crystal	system	theory	remark	Fermi level above the amorphous In₂O₃ VBM at which charge states +3 and +2 have equal formation energy [eV]	Fermi level above the amorphous In₂O₃ VBM at which charge states +2 and +1 have equal formation energy [eV]	Fermi level above the amorphous In₂O₃ VBM at which charge states +2 and 0 have equal formation energy [eV]
O vacancy next to 2 substitutional N on 2 neighboring O sites, near the interface of amorphous HfO₂ on amorphous In₂O₃	1.0 Å into the a-HfO₂ from interface 1	HSE	one site in one model; one charge is only metastable; involves a charge at which two N have bonded as N2 or its anion; the defect moves or rebonds away from this site; includes a wider rearrangement of the stack; this method missed its lab check	2.35	3.88	3.12